First-principles data

Q: What does PBEsol give for a (001)-oriented TiO2/ZrO2 superlattice in the rutile structure (1 and 3 cation planes in turn, stress-free, space group Cmmm) (remark: not checked against measurements)?
A: The lowest non-acoustic phonon frequency at the gamma point (24-atom cell, LO-TO splitting omitted) is 51 cm⁻¹ and the max. optical phonon freq. at Γ (24-atom cell, no NAC) is 776 cm⁻¹.

Task: estimate the rev-vdW-DF2//r2SCAN+rVV10 result for the removal of one surface atom as GeF4(g) on Si0.5Ge0.5(100)-(2×1), with one H on each dimer atom, after adsorbing 3.3 HF per nm² (1.23 nm² cell) (remark: not checked against measurements; a rebuilt layer, which a real surface needn't reach; an upper bound; one random arrangement of the alloy).
Answer: energy required for removal at the least strongly held site found, any ligands being taken from the surface 5.86 eV